Calculated properties

Ag(111) slab, initially bare, with N surface coverage of 1.2 atoms per square nanometre (0.86 nm² surface cell) was studied in r2SCAN+rVV10 (remark: from a provisional projection), where its mean N–Ag pair ICOHP at the fcc adsorption site (added N coordinated by 3 Ag) equals -2.75 eV and its mean ICOBI per N–Ag bond for N adsorbed in an fcc hollow and coordinated to 3 Ag equals 0.44.